Computed values

A (10-11)-oriented film of IrPd2Sn4 (approximately 11 Å thick, indexed in the ordered unit cell, with Ge on the outermost Sn sites) was studied in DFT-LDA, where its mean density of states in a window of roughly ±0.2 eV centred on EF equals 0.392 states/eV per atom.
Within HSEsol, a (110)-oriented film of Co2ZnSi (with a thickness of about 11 Å, orientation given in the ordered crystal's own axes) is found to have a mean density of states in a window of roughly ±0.2 eV centred on EF of 0.331 states/eV per atom.
Within HISS, a (010)-oriented film of HfCo6Zn5 (~12 Å slab cut parallel to {110} of the cubic parent structure, with Li occupying the outermost Zn sites) is found to have a mean density of states in a window of roughly ±0.2 eV centred on EF of 0.298 states/eV per atom, a DOS spin polarization near EF of 2.17 % and a max. atomic spin moment ms of 1.905 Bohr magnetons.
Within r2SCAN meta-GGA, a (11-20)-oriented surface of TaNb2C2 (R-3m, no. 166) (slab thickness = 9.4 Å) is found to have a mean density of states in a window of roughly ±0.2 eV centred on EF of 0.594 states/eV per atom.
Within r²SCAN+D3(BJ)+SOC, a (1 1 1)-oriented surface of Ti6CSb2 (Fm-3m, no. 225) (slab thickness = 14.3 Å) is found to have a mean density of states in a window of roughly ±0.2 eV centred on EF of 0.950 states/eV per atom.
A (1 0 1)-oriented surface of scandium monogermanide (I41/amd, no. 141) (slab thickness = 7.6 Å) was studied in DFT (PBEsol), where its mean density of states in a window of roughly ±0.2 eV centred on EF equals 0.691 states/eV per atom.
Within mTASK, ScNi2P2 (I4/mmm, no. 139) is found to have a mean density of states in a window of roughly ±0.2 eV centred on EF of 0.247 states/eV per atom.
A (001)-oriented film of YAl (ca. 11 Å thick, outermost aluminum exchanged for indium) was studied in DFT-LDA, where its mean density of states in a window of roughly ±0.2 eV centred on EF equals 0.881 states/eV per atom.
Within r2SCAN meta-GGA, the (10-10) surface of Pt5Al (P-62m) (4.1 Å film) is found to have a mean density of states in a window of roughly ±0.2 eV centred on EF of 1.462 states/eV per atom.
Within DFT (PBEsol), a (100)-oriented film of ZrAuCu (ca. 8 Å thick, outermost gold exchanged for platinum) (remark: doubtful) is found to have a mean density of states in a window of roughly ±0.2 eV centred on EF of 0.828 states/eV per atom and a max. atomic spin moment ms of 0.262 Bohr magnetons.
A (100)-oriented film of HfNb2Si2 (approximately 10 Å thick, indexed in the ordered unit cell, with Ta on the outermost Nb sites) was studied in HSE06 hybrid DFT, where its mean density of states in a window of roughly ±0.2 eV centred on EF equals 0.486 states/eV per atom.
Cr5Fe3 (Cmmm) was studied in TASK, where its mean density of states in a window of roughly ±0.2 eV centred on EF equals 0.617 states/eV per atom, its DOS spin polarization near EF equals 7.24 % and its max. atomic spin moment ms equals 2.804 Bohr magnetons.
A (10-10)-oriented surface of CaScSe2 (R-3m, no. 166) (slab thickness = 3.4 Å) was studied in DFT-LDA, where its mean density of states in a window of roughly ±0.2 eV centred on EF equals 0.827 states/eV per atom.
Within r2SCAN meta-GGA, a (1 1 0)-oriented surface of Y3Sc7 (C2/m, no. 12) (slab thickness = 9.0 Å) is found to have a mean density of states in a window of roughly ±0.2 eV centred on EF of 2.030 states/eV per atom.
Within PBEsol+SOC, CeCoGe3 (I4mm, no. 107) is found to have a mean density of states in a window of roughly ±0.2 eV centred on EF of 1.468 states/eV per atom.
Within DFT-LDA, a (11-20)-oriented film of Ca2AgAuAs2 (ca. 9 Å thick, outermost silver exchanged for mercury) is found to have a mean density of states in a window of roughly ±0.2 eV centred on EF of 0.357 states/eV per atom.
Within r²SCAN+SOC, the (010) surface of Pd4AuIn (C2/m) (5.9 Å film) is found to have a mean density of states in a window of roughly ±0.2 eV centred on EF of 0.690 states/eV per atom.
Within rev-vdW-DF2, a (1 0 1)-oriented surface of CaRhBi2 (P4/nmm, no. 129) (slab thickness = 8.2 Å) is found to have a mean density of states in a window of roughly ±0.2 eV centred on EF of 0.349 states/eV per atom.
Within DFT (PBEsol), a (1 0 0)-oriented surface of IrNi3B2 (C2/m, no. 12) (slab thickness = 11.3 Å) is found to have a mean density of states in a window of roughly ±0.2 eV centred on EF of 0.532 states/eV per atom.
A (1 0 0)-oriented surface of CaCu2As2 (P4/nmm, no. 129) (slab thickness = 8.2 Å) was studied in HSE06 hybrid DFT, where its mean density of states in a window of roughly ±0.2 eV centred on EF equals 0.372 states/eV per atom.
A (1 0 0)-oriented surface of LaRhNiAl2 (P4/nmm, no. 129) (slab thickness = 4.3 Å) was studied in HSE06 hybrid DFT, where its mean density of states in a window of roughly ±0.2 eV centred on EF equals 0.431 states/eV per atom.
Within DFT (PBEsol), the (110) surface of Sc3Ni2Ga (P4/mmm) (9.0 Å film) is found to have a mean density of states in a window of roughly ±0.2 eV centred on EF of 0.732 states/eV per atom.
Within r²SCAN+D3(BJ), Zr2ZnSi (Amm2, no. 38) is found to have a mean density of states in a window of roughly ±0.2 eV centred on EF of 0.554 states/eV per atom and an average Fermi velocity of 4.181 10⁵ m/s.
A (1 1 0)-oriented surface of Ti2Ru3Ga (P4/mmm, no. 123) (slab thickness = 8.6 Å) was studied in HSE06 hybrid DFT, where its mean density of states in a window of roughly ±0.2 eV centred on EF equals 0.434 states/eV per atom.